crystal & space group & system & functional & result \\
\hline
PdNb2Se3S3 & - & sheet & GGA-PBEsol & E_f -0.81 eV per atom \\
Li2CoNiO4 & Imma & Si substituting for Co, 1 in 4 & vdW-DF-C09 & average DOS within approximately ±0.4 eV of the Fermi level 0.253 states/eV per atom; DOS spin polarization near EF 74.99 %; cell spin magnetic moment 5 μB; largest single-site spin moment (m_max) 0.974 μB \\
monoclinic HfSnSe3Te & Cm, no. 8 & - & PBE+D3(BJ) & lattice parameter along the a axis 14.16 angstrom; cell parameter along the b axis 3.742 angstrom; c lattice constant 6.891 angstrom; crystallographic density Dx 6.852 g/cm^3; average nearest-neighbor distance 2.721 angstrom; angle β between the conventional lattice vectors a and c 118.6 ° \\
tetragonal LaSi2NbO8 & I-4m2, no. 119 & (1 0 0) face, d_slab = 10.4 Å & WC & ionization energy 6.91 eV \\